Calculated properties

## FeCo₄Ni₈ [C2/m]
r2SCAN results
G: 91.7 GPa
E-modulus: 241 GPa
Poisson's ratio (μ): 0.31
density: 9.11 g/cm3
modulus of hydrostatic compression: 215 GPa
universal anisotropy index A^U: 2.6